Calculated properties

With HSE06, we obtain for NaScP2S6 [P-31c] a calculated least direct gap of 3.61 eV, a density of 2.11 g/cm³ and an energy above competing phases of 22 meV/atom.